Calculated properties

Compound, Space group, Functional, Remark, Formation energy [eV per atom]
cubic MgY2Ag, "Fm-3m, cubic", HSE06, doubtful: it includes the strain energy of another functional's geometry, -0.20